DFT results

Task: estimate the r²SCAN+rVV10 result for SrZr3O6 in P4/mmm, no. 123.
Answer: volume 13.8 Å³/atom

Q: What does PET-OMAD-S (machine-learned potential) give for Al2AsSb in R3m, no. 160 (ε_biax = +2% in the (11-20) plane)?
A: The volume is 26.7 Å³/atom.